{"compound": "aqueous [AsO3(C2H4NO2)]²⁻", "system": "distorted tetrahedral, singlet, ligand bound by 1 amine N; ligand, in any protonation state: glycinate", "method": "ωB97M-V/SMD//B3LYP-D4 with no outer waters", "intrinsic atomic orbital (IAO) charge of the As atom [e]": 2.02, "net IAO partial charge on the bound glycinate [e]": -0.62, "IAO charge q(O_oxo), mean per ligand [e]": -1.13, "most positive H atomic charge (IAO) [e]": 0.362}